Within r2SCAN+D4, Hg2ZrCl5 in I4/m is found to have a formation energy of -1.45 eV per atom.
Within r2SCAN+rVV10, NaMgSn in P63/mmc is found to have a magnetic moment of 0.00 μB per atom.
Within r2SCAN, AcRu2In2B in P4/mmm is found to have a volume of 19.4 Å³ per atom.
Within HSE06, ZnAsS3 in C2/m is found to have a calculated band gap of 2.43 eV.
Within r2SCAN, from the Fermi surface, HfCuSiAs in P4/nmm is found to have a mean plasma frequency of 3.56 eV.
ThBeGa2Si in I4mm was studied in r2SCAN, where its formation energy equals -0.33 eV per atom.
Li2SnGe in P4/mmm was studied in anisotropic Eliashberg theory in PBEsol, where its superconducting temperature by anisotropic Eliashberg theory equals 2.4 K.
Ge2ICl3 in Cm was studied in r2SCAN+rVV10 with independent particles and HSE06's gap, where its electronic permittivity by independent particles equals 4.61, its spread of the onset of absorption between polarisations equals 1.48 eV and its limiting solar efficiency of a film 500 nm thick equals 28.6 %.
Li4ZnSi2 in R-3m was studied in LDA, where its magnetic moment equals 0.00 μB per atom.
Within r2SCAN, CH in P-3m1 is found to have a formation energy of -0.11 eV per atom.
indium monosulfide in P4122 was studied in r2SCAN+rVV10, where its density equals 5.42 g/cm³, its energy above competing phases equals 16 meV/atom and its cohesive energy equals 3.55 eV/atom. As measured, InS (orthorhombic, Pnnm) has a density of 5.2 g/cm³ (298 K).
Within Boltzmann equation in PET-MAD, on a structure that the potential relaxed and DFT didn't, MgAs2O6 in P-31m (temperature: 300) is found to have a mean lattice thermal conductivity at 300 K by the Boltzmann equation in a learned potential of 18.45 W/(m K), a lattice thermal conductivity in its best direction at 300 K by the Boltzmann equation in a learned potential of 23.19 W/(m K), a lattice thermal conductivity in its worst direction at 300 K by the Boltzmann equation in a learned potential of 8.96 W/(m K), a ratio of the best direction's lattice thermal conductivity to the worst's at 300 K by the Boltzmann equation in a learned potential of 2.59, a mean lattice thermal conductivity with one isotope of each element at 300 K by the Boltzmann equation in a learned potential of 18.64 W/(m K) and a mean width of the phonons, as a share of their frequency, at 300 K by the Boltzmann equation in a learned potential of 0.9 %.
ZnGe4S5 in P3m1 was studied in r2SCAN+rVV10, where its volume equals 20.4 Å³ per atom.
NaAsP2Se3S3 in R3 was studied in r2SCAN, where its magnetic moment equals 0.00 μB per atom.
Within r2SCAN, ThNi2Si2 in I4/mmm is found to have a resistivity at 300 K of a square wire 8 nm wide in r2SCAN of 21.1 μΩ cm.
V3AsN in Cmcm was studied in r2SCAN+rVV10, where its formation energy equals -0.90 eV per atom.
Li2AuZn in F-43m was studied in r2SCAN, where its least plasma energy over polarisations equals 7.60 eV, its share of sunlight that a flat surface absorbs equals 16 %, its plasmonic quality −ε1/ε2 at 633 nm equals 3.46, its reflectance at 633 nm equals 88 % and its transmittance of daylight through a film 10 nm thick equals 47 %.
Within r2SCAN, KSr(CO3)F in P-6m2 is found to have an electronic permittivity of 2.25, a lowest optical vibration at Γ of 66 cm⁻¹, a highest vibration at Γ, with the longitudinal shift of 1519 cm⁻¹ and a mean frequency of the polar vibrations of 78 cm⁻¹.
CeThO4 in P4/mmm was studied in HSE06, where its calculated least direct gap equals 3.37 eV.
Within r2SCAN, YRh2B2 in I4/mmm is found to have a spin polarisation of the current, negative for the minority spin of 0.0 %.
Within r2SCAN, RhIrP in F-43m is found to have a volume of 14.1 Å³ per atom.
HfZrH2 in Pmmm was studied in r2SCAN, where its magnetic moment equals 0.00 μB per atom.
Within PBEsol, Reuss's bound at 300 K, PrRe2B2 in Fddd is found to have a Reuss bulk modulus at 300 K by PBEsol of 190 GPa.
Within r2SCAN+rVV10, CdSnSiS4 in I-4 is found to have a magnetic moment of 0.00 μB per atom.